Compound & Space group & Case & Functional & Remark & Result \\
\hline
α-gallium mononitride & - & Ga-site Ag, [defect] = 1×10²⁰ cm⁻³, q = -2, ignoring scattering from mobile carriers & PBEsol (partly with r2SCAN force constants) + T-matrix and Boltzmann transport & the same calculation in r2SCAN missed its lab check on dopants that give free carriers; the defect's scattering is probably a little low & mean phonon-defect scattering rate τ⁻¹ at a frequency of 1 THz 0.20 ns⁻¹; mean phonon-defect scattering rate τ⁻¹ at a frequency of 1.5 THz 2.3 ns⁻¹; mean phonon-defect scattering rate τ⁻¹ at a frequency of 2 THz 190 ns⁻¹; mean phonon-defect scattering rate τ⁻¹ at a frequency of 3 THz 36 ns⁻¹; mean phonon-defect scattering rate τ⁻¹ at a frequency of 4 THz 75 ns⁻¹; mean phonon-defect scattering rate τ⁻¹ at a frequency of 6 THz 77 ns⁻¹ \\
zinc-blende GeSi & - & Si-site Pd, ordered structure, neutral charge state, defect concentration 1×10²⁰ cm⁻³ & r2SCAN + T-matrix and Boltzmann transport & this method missed its lab check; rough, as its electronic state depends on the k-points; the real, disordered material conducts heat much less well; rough, as an atom is too loosely held to be harmonic & mean phonon-defect scattering rate τ⁻¹ at a frequency of 0.5 THz 48 ns⁻¹; mean phonon-defect scattering rate τ⁻¹ at a frequency of 1 THz 14 ns⁻¹; mean phonon-defect scattering rate τ⁻¹ at a frequency of 1.5 THz 55 ns⁻¹; mean phonon-defect scattering rate τ⁻¹ at a frequency of 2 THz 190 ns⁻¹; mean phonon-defect scattering rate τ⁻¹ at a frequency of 3 THz 110 ns⁻¹; mean phonon-defect scattering rate τ⁻¹ at a frequency of 4 THz 96 ns⁻¹ \\
cubic diamond (carbon) & - & Te substitutional, charge state -1, 1 unpaired electron, off-center Te, free-carrier scattering neglected, defect concentration 1×10²⁰ cm⁻³ & PBEsol (partly with r2SCAN force constants) + T-matrix and Boltzmann transport & the same calculation in r2SCAN missed its lab check on dopants that give free carriers; leaves out scattering by the defect's spin or reorientation; from a small supercell, whose images affect the defect strongly & mean phonon-defect scattering rate τ⁻¹ at a frequency of 4 THz 16 ns⁻¹; mean phonon-defect scattering rate τ⁻¹ at a frequency of 6 THz 220 ns⁻¹; mean phonon-defect scattering rate τ⁻¹ at a frequency of 8 THz 480 ns⁻¹; mean phonon-defect scattering rate τ⁻¹ at a frequency of 12 THz 160 ns⁻¹; mean phonon-defect scattering rate τ⁻¹ at a frequency of 16 THz 220 ns⁻¹; mean phonon-defect scattering rate τ⁻¹ at a frequency of 24 THz 200 ns⁻¹ \\
cubic boron monoarsenide & #216 & As-site F, neutral, F relaxed off-center, defect concentration 1 × 10²⁰ cm⁻³ & r2SCAN + T-matrix and Boltzmann transport & this method missed its lab check & mean phonon-defect scattering rate τ⁻¹ at a frequency of 1.5 THz 1.4 ns⁻¹; mean phonon-defect scattering rate τ⁻¹ at a frequency of 2 THz 5.3 ns⁻¹; mean phonon-defect scattering rate τ⁻¹ at a frequency of 3 THz 89 ns⁻¹; mean phonon-defect scattering rate τ⁻¹ at a frequency of 4 THz 100 ns⁻¹; mean phonon-defect scattering rate τ⁻¹ at a frequency of 6 THz 90 ns⁻¹; mean phonon-defect scattering rate τ⁻¹ at a frequency of 8 THz 91 ns⁻¹ \\
diamond cubic Si & Fd-3m & interstitial Ni, neutral, 1e20 defects/cm³ & PBEsol (partly with r2SCAN force constants) + T-matrix and Boltzmann transport & the same calculation in r2SCAN missed its lab check; rough, as an atom is too loosely held to be harmonic & mean phonon-defect scattering rate τ⁻¹ at a frequency of 1 THz 0.27 ns⁻¹; mean phonon-defect scattering rate τ⁻¹ at a frequency of 1.5 THz 60 ns⁻¹; mean phonon-defect scattering rate τ⁻¹ at a frequency of 2 THz 8.4 ns⁻¹; mean phonon-defect scattering rate τ⁻¹ at a frequency of 3 THz 110 ns⁻¹; mean phonon-defect scattering rate τ⁻¹ at a frequency of 4 THz 86 ns⁻¹; mean phonon-defect scattering rate τ⁻¹ at a frequency of 6 THz 120 ns⁻¹ \\
c-diindium trioxide & - & In-site Au, In position of site symmetry S$_6$, defect charge +2, defect density 1E20/cm³, electron-phonon scattering not included & r2SCAN + T-matrix and Boltzmann transport & this method missed its lab check on dopants that give free carriers; the defect's scattering is probably a little low & mean phonon-defect scattering rate τ⁻¹ at a frequency of 0.5 THz 0.044 ns⁻¹; mean phonon-defect scattering rate τ⁻¹ at a frequency of 1 THz 0.62 ns⁻¹; mean phonon-defect scattering rate τ⁻¹ at a frequency of 1.5 THz 2.9 ns⁻¹; mean phonon-defect scattering rate τ⁻¹ at a frequency of 2 THz 9.5 ns⁻¹; mean phonon-defect scattering rate τ⁻¹ at a frequency of 3 THz 28 ns⁻¹; mean phonon-defect scattering rate τ⁻¹ at a frequency of 4 THz 47 ns⁻¹ \\
3C-carborundum & #216 & C-site Cl, [defect] = 1×10²⁰ cm⁻³, q = +1, ignoring scattering from mobile carriers & r2SCAN + T-matrix and Boltzmann transport & this method missed its lab check on dopants that give free carriers; the defect's scattering is probably a little low & mean phonon-defect scattering rate τ⁻¹ at a frequency of 2 THz 0.27 ns⁻¹; mean phonon-defect scattering rate τ⁻¹ at a frequency of 3 THz 2.0 ns⁻¹; mean phonon-defect scattering rate τ⁻¹ at a frequency of 4 THz 13 ns⁻¹; mean phonon-defect scattering rate τ⁻¹ at a frequency of 6 THz 310 ns⁻¹; mean phonon-defect scattering rate τ⁻¹ at a frequency of 8 THz 130 ns⁻¹; mean phonon-defect scattering rate τ⁻¹ at a frequency of 12 THz 110 ns⁻¹ \\
beta-trisilicon tetranitride & - & Si-site Fe, defect charge -2, spin moment 4 μ$_B$, concentration 1·10²⁰ cm⁻³, neglecting scattering by free electrons and holes & PBEsol (partly with r2SCAN force constants) + T-matrix and Boltzmann transport & the same calculation in r2SCAN missed its lab check on dopants that give free carriers; the defect's scattering is probably a little low; leaves out scattering by the defect's spin or reorientation; this method makes the pure crystal's conductivity far too high; sensitive to a small gap between the defect's levels & mean phonon-defect scattering rate τ⁻¹ at a frequency of 2 THz 2.9 ns⁻¹; mean phonon-defect scattering rate τ⁻¹ at a frequency of 3 THz 130 ns⁻¹; mean phonon-defect scattering rate τ⁻¹ at a frequency of 4 THz 120 ns⁻¹; mean phonon-defect scattering rate τ⁻¹ at a frequency of 6 THz 210 ns⁻¹; mean phonon-defect scattering rate τ⁻¹ at a frequency of 8 THz 180 ns⁻¹; mean phonon-defect scattering rate τ⁻¹ at a frequency of 12 THz 140 ns⁻¹ \\